Q: What does HSE12s give for the (11-20) ZrHf<sub>3</sub>N<sub>3</sub> surface (R3m) (4.8 Å slab)?
A: The work function Φ is 3.38 eV.

Task: estimate the DFT-PBEsol result for the (110) Ga<sub>2</sub>Zn<sub>2</sub>Hf surface (Cmcm) (7.6 Å slab).
Answer: work function Φ 4.02 eV

Q: What does DFT-HSE06 give for the (11-20) surface of BaAgZn2 (R-3m) (4.5 Å film)?
A: The work function Φ is 2.85 eV.

Task: estimate the DFT-PBEsol result for the (110) SnNiPdZr surface (F-43m) (9.1 Å slab).
Answer: work function Φ 4.08 eV

Task: estimate the DFT (LDA) result for the (010) AlPd<sub>2</sub>Sr surface (Pmmn) (3.4 Å slab).
Answer: work function Φ 3.92 eV

Q: What does MS-PBEl give for a thin (010)-oriented layer of FeReP (thickness ~8 Å, Ru replacing the outermost Fe atoms)?
A: The work function Φ is 4.86 eV.

Task: estimate the DFT-r2SCAN result for a thin (110)-oriented layer of SnRuSc<sub>2</sub> (thickness: approx. 9 Å, indexing: ordered cell, substitution: Ni for outermost Ru).
Answer: work function Φ 3.76 eV

Q: What does DFT (LDA) give for the (100) surface of Ca2Ir2Ga (Immm) (6.0 Å film)?
A: The work function Φ is 3.96 eV.

Task: estimate the DFT-r2SCAN result for the (10-10) CuCo<sub>2</sub>Ti<sub>3</sub> surface (P-3m1) (3.6 Å slab) (remark: doubtful).
Answer: work function Φ 3.54 eV

Q: What does DFT-HSE06 give for the (10-10) Sn<sub>2</sub>In<sub>6</sub>Mg surface (P-3m1) (9.0 Å slab)?
A: The work function Φ is 3.99 eV.

Task: estimate the PBEsol+D3(BJ) result for the (110) rocksalt InAs surface (Fm-3m) (12.0 Å slab).
Answer: work function Φ 4.70 eV
As measured, InAs (F-43m) has a work function of 4.9 eV (single crystal, (110) face, n-type).

Task: estimate the DFT-r2SCAN result for the (11-20) Hf<sub>2</sub>CBi surface (P6<sub>3</sub>/mmc) (8.5 Å slab).
Answer: work function Φ 4.11 eV

Q: What does DFT-r2SCAN give for the (11-20) CoTiSi<sub>4</sub> surface (R-3m) (3.6 Å slab)?
A: The work function Φ is 4.60 eV.

Task: estimate the r²SCAN-L result for the (100) Ga<sub>2</sub>AgPtSr surface (P4/nmm) (4.4 Å slab).
Answer: work function Φ 3.22 eV

Task: estimate the DFT (LDA) result for Bi substituting for Sn in a sheet of HfSn2S6 (1 in 8) (remark: doubtful).
Answer: work function Φ 6.76 eV

Q: What does HISS give for the (11-20) Al<sub>2</sub>NiPtTi<sub>2</sub> surface (P-6m2) (6.5 Å slab)?
A: The work function Φ is 4.84 eV.

Q: What does r²SCAN+SOC give for the (010) RhMo<sub>2</sub>Ta<sub>3</sub> surface (Cmmm) (6.7 Å slab)?
A: The work function Φ is 4.71 eV.

Q: What does r²SCAN+rVV10 give for the (100) Sn<sub>2</sub>Co surface (I4/mcm) (9.4 Å slab)?
A: The work function Φ is 4.44 eV.

Q: What does WC give for the (111) Se surface (Pm-3m) (9.7 Å slab) (remark: doubtful)?
A: The work function Φ is 5.83 eV.
Experiment gives Se (gray, P3121) a work function of 5.9 eV (listed as electronic, not thermal, work function).

Q: What does DFT-r2SCAN give for the (100) surface of Cu8Sb (I4/mmm) (7.8 Å film) (remark: doubtful)?
A: The work function Φ is 4.30 eV.

Q: What does DFT-r2SCAN give for the (100) NbCoGe<sub>2</sub> surface (P4/nmm) (3.7 Å slab)?
A: The work function Φ is 4.40 eV.

Task: estimate the DFT-HSE06 result for the (10-10) AlGa<sub>2</sub>Ni<sub>3</sub> surface (P-3m1) (10.5 Å slab).
Answer: work function Φ 4.67 eV

Task: estimate the DFT-PBEsol result for a (10-11) film of Mg8Ag6Sn (about 13 Å thick (on the ordered crystal's own axes), with Li for the outermost Ag).
Answer: work function Φ 3.54 eV

Task: estimate the DFT-PBEsol result for the (0001) Nb<sub>3</sub>Se<sub>4</sub> surface (P6<sub>3</sub>/m) (6.9 Å slab).
Answer: work function Φ 4.42 eV

Q: What does HSE12s give for the (010) Ga<sub>5</sub>Cu<sub>2</sub>Ba surface (Immm) (7.1 Å slab)?
A: The work function Φ is 3.66 eV.

Q: What does DFT-r2SCAN give for the (10-10) SnIrCa surface (P-62m) (18.6 Å slab)?
A: The work function Φ is 2.94 eV.

Task: estimate the DFT (LDA) result for the (111) L12 Rh<sub>3</sub>V surface (4.3 Å slab).
Answer: work function Φ 5.11 eV

Task: estimate the DFT-PBEsol result for the (100) CrLi<sub>2</sub>NaO<sub>4</sub> surface (I-42m) (7.5 Å slab).
Answer: work function Φ 4.22 eV

Task: estimate the DFT (LDA) result for the (11-20) BiY<sub>2</sub>Te surface (R-3m) (10.9 Å slab).
Answer: work function Φ 3.54 eV

Q: What does DFT-HSE06 give for the (010) surface of Mn2Fe2Co (Fmmm) (5.9 Å film) (remark: doubtful)?
A: The work function Φ is 4.55 eV.

Q: What does DFT-PBEsol give for a thin (001)-oriented layer of BiZrSc (thickness: approx. 8 Å, indexing: ordered cell, substitution: Hf for outermost Sc)?
A: The work function Φ is 3.60 eV.

Q: What does optB88-vdW give for the (010) Cu<sub>4</sub>Ag<sub>5</sub> surface (Fmmm) (8.1 Å slab)?
A: The work function Φ is 4.38 eV.